We ran r2SCAN+rVV10 on Hf₃VN₄ (space group Pmm2, orthorhombic) and found that its theoretical E_gap is 0.0 eV. We ran PBEsol on CoNi₂Pd (space group R3̄m, rhombohedral) and found that its formation energy is 0.1 eV atom⁻¹. When WRu2Pt (space group P4/mmm) is calculated with r²SCAN, the mean atomic volume is 14 Å³ per atom. When NbV₃Pt₆Zn₂ (space group I4mm, tetragonal) is calculated with SevenNet-0 (machine-learned potential), the mean atomic volume is 15 Å³ per atom. When Hf₂PdIr (space group Fm3̄m, cubic) is calculated with PBEsol, the minimum optical phonon frequency ω_min at the Γ point (imaginary modes negative) is 68.45 cm^-1. When NaLuRuH₆ (space group F4̄3m, cubic) is calculated with PET-OMAD-S (machine-learned potential), the minimum optical phonon frequency ω_min at the Γ point (imaginary modes negative) is 111.8 cm^-1. When ordered Ta₀.₅Nb₀.₅N (space group P6̄, hexagonal) (same cell size and shape as TaWN₂) is calculated with r²SCAN, the electronic density of states near the Fermi level (within about 0.4 eV) is 0.143 states/eV per atom. We ran PET-OMat-S (machine-learned potential) on ScZrFeCo (space group P4mm) and found that its highest Gamma-point phonon wavenumber of the calculated cell is 298.6 cm^-1. We ran HSE06 on PdNi₂AgCu₂ (space group Cmmm, orthorhombic) (remark: doubtful) and found that its GH is 36.37 GPa, its E_VRH is 96.01 GPa, its Poisson's ratio from the Hill-averaged bulk and shear moduli is 0.320, its vL (polycrystal) is 4.172 km/s, its S-wave velocity of the polycrystalline material is 2.146 km/s and its Debye temperature from elastic constants is 283.5 K. When LaYH₄ (space group P4/nmm, tetragonal) (2/2 superlattice) is calculated with vdW-DF-C09, the formation energy is -0.8 eV atom⁻¹. We ran r²SCAN on ZrCu₂Hg (space group Fm3̄m, cubic) and found that its crystallographic density Dx is 10.89 g cm⁻³, its average nearest-neighbor distance ⟨dNN⟩ is 2.748 Å, its lattice parameter along the a axis is 6.345 Å and its mean distance between the mercury site and the 8 closest atoms is 2.748 Å. When Ti₂Co₃Al (space group R3̄m, rhombohedral) is calculated with PET-OMat-S (machine-learned potential), the formation energy is -0.4 eV atom⁻¹. We ran r²SCAN on MgNi₂In (space group P4/mmm, tetragonal) and found that its formation energy is -0.2 eV atom⁻¹. We ran r2SCAN+rVV10 on PdNb2S6 (space group C2/m) and found that its electronic density of states near the Fermi level (within about 0.2 eV) is 0.142 states/eV per atom. When KMg₂BO₃Br₂ (space group R32, rhombohedral) is calculated with HSE06, the harmonic average of the effective mass of holes over crystal directions is 2.293 mₑ and the highest Gamma-point phonon wavenumber of the calculated cell is 1282 cm^-1. When ordered NaIn₀.₅Ga₀.₅Se₂ (space group I4̄2m, tetragonal) is calculated with r²SCAN, the harmonic average of the effective mass of holes over crystal directions is 1.181 mₑ.